| compound | case | method | remark | result |
|---|---|---|---|---|
| the aqueous cleavage of the Ge-O bond of GeH2(GeH3)-OH (a cluster model of germanium) by HF with H3O⁺ | 3 further explicit waters, etchant at 1 mol/L, its parts already together, associative path | ωB97M-V/SMD//B3LYP-D4 | this method missed its lab check | ΔE_elec of the reactant complex vs. separated reactants -49.0 kJ mol⁻¹; E_elec rel. to isolated reactants (TS1, Ge-F formation/H transfer) -42.5 kJ mol⁻¹; Eel(adduct intermediate) − Eel(separated reactants) -59.5 kJ mol⁻¹; electronic energy of the post-reaction complex with respect to the separated reactants -65.4 kJ mol⁻¹ |
| aqueous Ge-Si scission with HF as the etching species (GeH(SiH3)(OH)-SiH3 cluster for SiGe) | microsolvated by 3 extra waters, 1 mol/L etchant, associative route | ωB97M-V/SMD//B3LYP-D4 | this method missed its lab check | ΔE_elec of the reactant complex vs. separated reactants -32.7 kJ mol⁻¹; electronic energy of the first saddle point (Ge–F bond making with 4 H transfers) relative to the separated-reactant asymptote 8.8 kJ mol⁻¹; Eel(adduct intermediate) − Eel(separated reactants) -50.2 kJ mol⁻¹; ΔEel(TS2, Ge–Si cleavage + 2 H transfers) vs. separated reactants 118.3 kJ mol⁻¹; electronic energy of the post-reaction complex with respect to the separated reactants -58.0 kJ mol⁻¹ |
| combined attack of HF and H3O⁺ on a GeCl2(OH)-OGeH3 cluster representing GeO2 with Ge–O bond rupture in aqueous medium | reactants plus 3 explicit H2O, preformed etchant complex conc. 1 M, associative mechanism | ωB97M-V/SMD//B3LYP-D4 | this method missed its lab check | ΔE_elec of the reactant complex vs. separated reactants -41.7 kJ mol⁻¹; E_elec rel. to isolated reactants (TS1, Ge-F formation/H transfer) -32.0 kJ mol⁻¹; ΔEel (separated reactants → INT1 adduct) -57.1 kJ mol⁻¹; electronic energy of the hydrogen-transfer transition state (TS2) referenced to the infinitely separated reactants -47.0 kJ mol⁻¹; ΔE_elec of INT2 (adduct) vs. separated reactants -60.5 kJ mol⁻¹; electronic energy of the post-reaction complex with respect to the separated reactants -58.1 kJ mol⁻¹ |
| hydrolytic cleavage of the silicon–oxygen bond of the SiO2 model compound Si(OSiH3)2(OH)-OSiH3 by H3O⁺ in aqueous acid | microsolvated by 3 extra waters, 1 mol/L etchant, associative route | ωB97M-V/SMD//B3LYP-D4 | this method missed its lab check; probably too high, as the hydronium must stay beside the bond | ΔE_elec of the reactant complex vs. separated reactants -36.9 kJ mol⁻¹; electronic energy of the first saddle point (Si–O bond formation) measured from the separated reactants 8.5 kJ mol⁻¹; ΔEel (separated reactants → INT1 adduct) 4.0 kJ mol⁻¹; electronic energy of the hydrogen-transfer transition state (TS2) referenced to the infinitely separated reactants 14.7 kJ mol⁻¹; third-transition-state electronic energy ΔE measured from the isolated reactants (Si–O bond scission accompanied by H transfer) 20.9 kJ mol⁻¹; electronic energy of the post-reaction complex with respect to the separated reactants -20.9 kJ mol⁻¹ |
| H2SO5-induced Ge–Ge bond oxidation in a GeH2(GeH3)-GeH3 cluster modeling elemental Ge under aqueous conditions | extra explicit H2O: 3, etchant: 1 M and preassociated, oxidation: single-step | ωB97M-V/SMD//B3LYP-D4 | this method missed its lab check | ΔE_elec of the reactant complex vs. separated reactants -23.6 kJ mol⁻¹; electronic energy of the post-reaction complex with respect to the separated reactants -410.1 kJ mol⁻¹ |
| water attack on cluster-modeled Y2O3 (Y(OH)2(H2O)-OY(OH)2(H2O)) with Y-O bond rupture in aqueous solution | hydrolysis in pure H₂O, 3 explicit waters in addition to the reactants | ωB97M-V/SMD//B3LYP-D4 | this method missed its lab check; includes the metal's uptake of water; the metal may hold too few waters; forms with a further bridge, which can be much lower, were left out | ΔE_elec of the reactant complex vs. separated reactants -125.1 kJ mol⁻¹; electronic activation energy ΔE‡ for breaking the Y–O bond, referenced to infinitely separated reactants -81.7 kJ mol⁻¹; electronic energy of the post-reaction complex with respect to the separated reactants -86.5 kJ mol⁻¹ |
| aqueous Ga-O scission with HF as the etching species (Ga(OH)2(H2O)-OGa(OH)2(H2O) cluster for Ga2O3) | 3 added explicit waters, c(etchant) = 1 mol/L, via initial addition of the new group to the metal | ωB97M-V/SMD//B3LYP-D4 | this method missed its lab check; includes the metal's uptake of water; the metal may hold too few waters; forms with a further bridge, which can be much lower, were left out | ΔE_elec of the reactant complex vs. separated reactants -77.9 kJ mol⁻¹; electronic energy of the first saddle point (Ga–F bond formation) measured from the separated reactants -56.9 kJ mol⁻¹; relative electronic energy of the intermediate with the bond uncleaved and a new ligand other than water at the metal center (separated reactants = 0) -102.1 kJ mol⁻¹; electronic energy of the second transition state (Ga–O bond breaking) with respect to the isolated reactants -71.8 kJ mol⁻¹; electronic energy of the post-reaction complex with respect to the separated reactants -91.4 kJ mol⁻¹ |
| wet-etch step in which aqueous F⁻ breaks the Ge-Si bond of the SiGe cluster model Ge(SiH3)(OH)2-SiH3 | microsolvated by 4 extra waters, 1 mol/L etchant, associative route | ωB97M-V/SMD//B3LYP-D4 | this method missed its lab check | ΔE_elec of the reactant complex vs. separated reactants -49.6 kJ mol⁻¹; electronic energy of the first saddle point (Ge–F bond formation) measured from the separated reactants -32.4 kJ mol⁻¹; ΔEel (separated reactants → INT1 adduct) -41.8 kJ mol⁻¹; electronic energy of the second transition state (Ge–Si bond breaking) with respect to the isolated reactants 52.3 kJ mol⁻¹; electronic energy of the second intermediate (bond cleaved, new group on the central atom) relative to the separated reactants 51.8 kJ mol⁻¹; ΔE_elec of the third TS (2 H transfers) relative to the isolated reactants 83.7 kJ mol⁻¹ |